Q: What does DFT-HSE06 give for the (11-20) surface of Mo3Ru2Ni (P-6m2) (6.8 Å film)?
A: The WF is 4.23 eV.

Q: What does N12 give for a (110)-cut slab of MgMnAu2 (about 9 Å thick)?
A: The WF is 3.90 eV.

Q: What does AM05 give for the (110) surface plane of MgY2Au (P4/mmm) (10.4 Å film)?
A: The WF is 2.81 eV.

Task: estimate the DFT-r2SCAN result for a nanosheet of NiTa2Se6.
Answer: WF 5.20 eV

Task: estimate the SOGGA result for a (100) film of Ta2Al3 (about 9 Å thick).
Answer: WF 4.22 eV

Q: What does DFT-PBEsol give for the (100) surface plane of SrRh2Sn2 (I4/mmm) (4.4 Å film)?
A: The WF is 4.02 eV.

Q: What does SCAN+rVV10 give for the (100) surface of MgCo2B2 (I4/mmm) (3.4 Å film)?
A: The WF is 4.24 eV.

Q: What does DFT-HSE06 give for a (11-20) film of TiV2C2 (about 7 Å thick (on the ordered crystal's own axes), with Zr for the outermost Ti) (remark: doubtful)?
A: The WF is 3.25 eV.